Simulation summary

With r2SCAN-L, we obtain for a neutral B vacancy (VB) in B4MoTi (space group P6/mmm) (24-atom cell) a density of electronic states g(E) within roughly 0.4 eV on either side of the Fermi level of 0.316 states/eV per atom.